At the HSE06 hybrid DFT level, Ta-site W (site 2 of 3) in Ta₆NbN₇ (#6) (1/12 substitution) shows a mean density of states in a window of roughly ±0.4 eV centred on EF of 0.076 states/eV per atom.
At the DFT (PBEsol) level, TaPd (#129) shows a mean density of states in a window of roughly ±0.4 eV centred on EF of 0.609 states/eV per atom.
According to HSE06 hybrid DFT, P substituting for B in beta-WB (Cmcm) (25% P) has a mean density of states in a window of roughly ±0.4 eV centred on EF of 0.327 states/eV per atom.
At the HSE06 hybrid DFT level, a neutral Sn vacancy in MgSc2Pd4Sn (R-3m) (32-atom cell) shows a mean density of states in a window of roughly ±0.4 eV centred on EF of 0.392 states/eV per atom.
According to DFT (PBEsol), Sb-site Bi in FrPbSb (#12) (1/12 substitution) has a mean density of states in a window of roughly ±0.4 eV centred on EF of 0.225 states/eV per atom.
At the DFT-LDA level, a neutral Ta self-interstitial in Ba₃Sc₂TaO₉ (#164) (simulation box of 30 atoms) shows a mean density of states in a window of roughly ±0.4 eV centred on EF of 0.141 states/eV per atom.
According to MS-PBEl, a neutral Ca-site vacancy in CaMgSc₂Zn₄ (#166) (simulation box of 32 atoms) has a mean density of states in a window of roughly ±0.4 eV centred on EF of 0.560 states/eV per atom.
At the r2SCAN meta-GGA level, Ga substituting for Al (next to 3 Ag and 9 Al) in AgCuAl2 (P3m1) (1 in 18) shows a mean density of states in a window of roughly ±0.4 eV centred on EF of 0.275 states/eV per atom.
According to rev-vdW-DF2, Al-site Ga (site 1 of 2) in Ti₃TaAl₄ (#12) (1/16 substitution) has a mean density of states in a window of roughly ±0.4 eV centred on EF of 0.760 states/eV per atom.
According to HSE03, Sc substituting for Hf in Hf2TaNbGe2 (Immm) (1 in 10) has a mean density of states in a window of roughly ±0.4 eV centred on EF of 0.435 states/eV per atom.
According to r2SCAN meta-GGA, TiTaN (P3m1) has a mean density of states in a window of roughly ±0.4 eV centred on EF of 0.293 states/eV per atom.
At the BEEF-vdW level, Au-site In (next to 6 Al and 4 Au) in Au₃Al₂ (#62) (1/24 substitution) shows a mean density of states in a window of roughly ±0.4 eV centred on EF of 0.242 states/eV per atom.
According to BEEF-vdW, O-site S in CuAuO₂ (#194) (1/16 substitution) (remark: doubtful: the run may have ended in a false, metastable or unconverged electronic or spin state) has a mean density of states in a window of roughly ±0.4 eV centred on EF of 0.819 states/eV per atom, a near-EF spin polarization of 0.00 %, a total spin magnetic moment of the cell of 0.124 μ_B and a maximum spin magnetic moment on a single atom of 0.022 μ_B.
At the r2SCAN meta-GGA level, Ta-site Ni (site 2 of 2) in 4H(b)-tantalum diselenide (1/12 substitution) (remark: doubtful: the cells may be in different spin or electronic states, so their differences needn't come from the stated change) shows a mean density of states in a window of roughly ±0.4 eV centred on EF of 0.453 states/eV per atom, a near-EF spin polarization of -5.31 % and a total spin magnetic moment of the cell of 4.07 μ_B.
According to DFT (PBEsol), Te substituting for Sb (site 1 of 2) in CsRbCd2Sb2 (P4mm) (1 in 8) has a mean density of states in a window of roughly ±0.4 eV centred on EF of 0.105 states/eV per atom.
At the DFT-LDA level, a neutral Se self-interstitial in Ag₂SnAsSe₄ (#1) (simulation box of 32 atoms) (remark: doubtful: the cells may differ in a second way, such as a distortion that only some of them made, so their differences needn't come from the stated change) shows a mean density of states in a window of roughly ±0.4 eV centred on EF of 0.305 states/eV per atom.